First-principles data

1. orthorhombic CdCu₂SeSnTe₃ (space group Ama2): HSE06 (remark: doubtful: it includes the strain energy of another functional's geometry) formation energy -0.4 eV per atom